[r2SCAN] PdNiGe2(011) surface (space group #11), ISPIN = 1: electron work function = 4.69 eV
[r2SCAN+rVV10] Sb3TeSe3(100) surface (space group #217): electron work function = 4.17 eV
[r2SCAN] Sn2Ti6O(110) surface (space group #139): electron work function = 3.52 eV
[r2SCAN] A15 Ta3Sb(211) surface: electron work function = 3.82 eV
[r2SCAN] HgLa3O2(100) surface (space group #12): electron work function = 3.15 eV
[r2SCAN] PtSnTe (space group Pca21), (010) surface: electron work function = 5.00 eV
[r2SCAN] Zr3Te(110) surface (space group #82): electron work function = 3.22 eV
[r2SCAN] TaTi2Ge2(221) surface (space group #127): electron work function = 4.25 eV
[r2SCAN+rVV10] Co3InSn2 (space group P6/mmm), (10-13) surface: electron work function = 4.48 eV
[r2SCAN] Lu3Cu4Si4 (space group Immm), (011) surface: electron work function = 3.93 eV
[r2SCAN+rVV10] Pb2Sn2As3 (space group R-3m), (0001) surface: electron work function = 4.76 eV
[r2SCAN] Mn2Co (space group Cmcm), (130) surface: electron work function = 3.89 eV